First-principles data

perovskite-phase GdScO₃, (110) film, -2% biaxial epitaxial strain, Pnma by r²SCAN+rVV10 (remark: not checked against measurements) => energy cost of straining the stress-free cell 15.9 meV per formula unit, average in-plane stress (tensile positive) -2.1 GPa